DFT results

Calculations on GeTl2S4 (space group C2/m, No. 12) with MS2 (remark: doubtful: it includes the strain energy of another functional's geometry) yield a ΔE_f of -0.08 eV/atom.
With DFT (PBEsol), we obtain for ZrNbPt2Pd4 (space group P4/mmm, No. 123) a ΔE_f of -0.66 eV/atom.
Calculations on NiWSb2 (space group P63/mmc, No. 194) with optB86b-vdW (remark: doubtful: it includes the strain energy of another functional's geometry) yield a ΔE_f of 0.22 eV/atom.
Calculations on Au8Zn2Ga (space group C2/m, No. 12) with SOGGA11 yield a ΔE_f of -0.13 eV/atom.